1. SrPt4B (P6/mmm, hexagonal): r²SCAN density of states within about 0.4 eV of the Fermi level 0.485 states/eV per atom